Task: estimate the r2SCAN+rVV10 shifted to the HSE06 gap result for trigonal RbGaSbH (P3m1, #156).
Answer: calculated excess of the optical onset over the energy gap 0.02 eV, direct absorption onset at α = 10 μm⁻¹ 1.88 eV, α_dir(589 nm) 12 per μm and η_max of an ideal 0.5 μm thick solar cell (direct transitions only) 31.9 %

Task: estimate the r2SCAN+rVV10 shifted to the HSE06 gap result for monoclinic RbBaVS₄ (P2₁/m, #11).
Answer: calculated excess of the optical onset over the energy gap 0.16 eV, direct absorption onset at α = 10 μm⁻¹ 2.91 eV, α_dir(589 nm) 0.00 per μm and η_max of an ideal 0.5 μm thick solar cell (direct transitions only) 9.0 %

Task: estimate the r2SCAN+rVV10 shifted to the HSE06 gap result for hexagonal Pb(SeH)I (P6₃mc, #186).
Answer: calculated excess of the optical onset over the energy gap 0.79 eV, direct absorption onset at α = 10 μm⁻¹ 3.40 eV, α_dir(589 nm) 0.00 per μm and η_max of an ideal 0.5 μm thick solar cell (direct transitions only) 2.1 %

Q: What does r2SCAN shifted to the HSE06 gap give for monoclinic Mg₅MnSe₆ (C2/m, #12)?
A: The calculated excess of the optical onset over the energy gap is 0.68 eV, the direct absorption onset at α = 10 μm⁻¹ is 3.83 eV, the α_dir(589 nm) is 0.00 per μm and the η_max of an ideal 0.5 μm thick solar cell (direct transitions only) is 2.6 %.

Q: What does r2SCAN+rVV10 shifted to the HSE06 gap give for α-As₂Se₃?
A: The calculated excess of the optical onset over the energy gap is 0.31 eV, the direct absorption onset at α = 10 μm⁻¹ is 2.51 eV, the α_dir(589 nm) is 0.00 per μm and the η_max of an ideal 0.5 μm thick solar cell (direct transitions only) is 14.1 %.

Task: estimate the r2SCAN shifted to the HSE06 gap result for tetragonal CuBeAsO₄ (I-4, #82).
Answer: calculated excess of the optical onset over the energy gap 0.60 eV, direct absorption onset at α = 10 μm⁻¹ 4.39 eV, α_dir(589 nm) 0.00 per μm and η_max of an ideal 0.5 μm thick solar cell (direct transitions only) 6.4 %

Q: What does r2SCAN shifted to the HSE06 gap give for EuIr4In2Ge4 (I-42m)?
A: The calculated excess of the optical onset over the energy gap is 0.48 eV, the direct absorption onset at α = 10 μm⁻¹ is 0.91 eV, the α_dir(589 nm) is 25 per μm and the η_max of an ideal 0.5 μm thick solar cell (direct transitions only) is 5.1 %.

Q: What does r2SCAN+U+rVV10 shifted to the HSE06 gap give for triclinic CsCdFe₂Cl₈ (P-1, #2)?
A: The calculated excess of the optical onset over the energy gap is 0.05 eV, the direct absorption onset at α = 10 μm⁻¹ is 3.47 eV, the α_dir(589 nm) is 0.00 per μm and the η_max of an ideal 0.5 μm thick solar cell (direct transitions only) is 10.1 %.

Q: What does r2SCAN+rVV10 shifted to the HSE06 gap give for monoclinic GeH₂At₂ (C2/m, #12)?
A: The calculated excess of the optical onset over the energy gap is 0.47 eV, the direct absorption onset at α = 10 μm⁻¹ is 2.66 eV, the α_dir(589 nm) is 0.00 per μm and the η_max of an ideal 0.5 μm thick solar cell (direct transitions only) is 8.9 %.

Task: estimate the r2SCAN+rVV10 shifted to the HSE06 gap result for monoclinic K₂MnZr₂Te₆ (C2/m, #12).
Answer: calculated excess of the optical onset over the energy gap 0.23 eV, direct absorption onset at α = 10 μm⁻¹ 1.35 eV, α_dir(589 nm) 26 per μm and η_max of an ideal 0.5 μm thick solar cell (direct transitions only) 26.0 %

Task: estimate the r2SCAN shifted to the HSE06 gap result for BeP2 (C2/c).
Answer: calculated excess of the optical onset over the energy gap 0.64 eV, direct absorption onset at α = 10 μm⁻¹ 3.28 eV, α_dir(589 nm) 0.75 per μm and η_max of an ideal 0.5 μm thick solar cell (direct transitions only) 14.7 %

Task: estimate the r2SCAN+rVV10 shifted to the HSE06 gap result for trigonal ordered SbSeBr₀.₅Cl₀.₅ (P3m1, #156).
Answer: calculated excess of the optical onset over the energy gap 0.16 eV, direct absorption onset at α = 10 μm⁻¹ 2.39 eV, α_dir(589 nm) 5.1 per μm and η_max of an ideal 0.5 μm thick solar cell (direct transitions only) 27.2 %